DFT results

As2 Pd7 Y1 (I4/mmm, No. 139) by r²SCAN → elastic constant C11 189 GPa, elastic constant C12 121 GPa, elastic constant C13 119 GPa, elastic constant C33 198 GPa, elastic constant C44 49.1 GPa, elastic constant C66 28.3 GPa
Ag12 Al6 Zn1 (R3̄, No. 148) by r²SCAN → shear modulus G 32.5 GPa, elastic modulus 88.6 GPa, Poisson ratio 0.36, crystal density 8.11 g/cm3, bulk modulus 107 GPa, elastic anisotropy index Aᵁ 1.8